We ran PBE0-D3(BJ) on r²SCAN+rVV10 geometries on the reaction Si-N + H2 → Si-H + H-N of one molecule with one Si-N bond in hydrogenated amorphous silicon carbonitride (SiCN:H) with 39% H (modelled as Si36N22C28H54) (at one 1.78 Å bond picked as typical, with the attacked Si bonded to 3 N and 1 C, and the leaving N to 3 Si at angles of 120° and 125° to the bond) (remark: not checked against measurements; the glass is a bond-switching model) and found that its encounter complex energy relative to the infinitely separated molecule and glass is -0.10 eV. When the reaction Si-CH3 + NH3 → Si-NH2 + CH4 of one molecule with one Si-CH3 bond in amorphous organosilicate dielectric (SiCOH) averaging 0.67 methyl groups per silicon atom (simulated as Si27C18O45H54) (single typical site: bond length 1.84 Å, Si under attack with 3 O and 1 C neighbors, departing C with 3 H and 1 Si neighbors and angles to the bond of 109°, 110° and 113°) is calculated with r²SCAN on r²SCAN+rVV10 geometries (remark: not checked against measurements; the glass is a bond-switching model), the encounter complex energy relative to the infinitely separated molecule and glass is -0.09 eV.